DFT results

## rocksalt hafnium nitride (space group Fm3̄m, cubic)
rev-vdW-DF2 results
near-Fermi-level density of states (DOS, window half-width ≈ 0.4 eV): 0.290 states/eV per atom

## PtNiSi2 (space group Pmc21), neutral Pt interstitial, 32-atom cell
PBE results
near-Fermi-level density of states (DOS, window half-width ≈ 0.4 eV): 0.262 states/eV per atom

## hexagonal ReB2 (space group P63/mmc), W substituting for Re, 1 in 8
rSCAN results
near-Fermi-level density of states (DOS, window half-width ≈ 0.4 eV): 0.214 states/eV per atom

## TaTi2Se6, P substituting for Se (next to 3 Ti) in a sheet, 5.56% P
PBEsol results
near-Fermi-level density of states (DOS, window half-width ≈ 0.4 eV): 0.383 states/eV per atom

## Sc₉B₃In₂Sn (space group P3̄m1, trigonal)
PBE results
remark: doubtful
near-Fermi-level density of states (DOS, window half-width ≈ 0.4 eV): 0.646 states/eV per atom

## ZrCu₅ (space group F4̄3m, cubic), neutral vacancy on the copper sublattice (16-fold site), 24-site supercell
PBE results
near-Fermi-level density of states (DOS, window half-width ≈ 0.4 eV): 0.485 states/eV per atom

## Si₃C (space group P3m1, trigonal), phosphorus-for-carbon substitution, 11.1% P doping
PBE results
near-Fermi-level density of states (DOS, window half-width ≈ 0.4 eV): 0.202 states/eV per atom

## AgC (space group P63/mmc)
LAK results
near-Fermi-level density of states (DOS, window half-width ≈ 0.4 eV): 0.264 states/eV per atom